Computed values

Task: estimate the r2SCAN, with independent particles result for BaLa2O2 in I4/mmm.
Answer: 365 nm k value of the film 0.72 and refractive index n of the film at 365 nm 1.32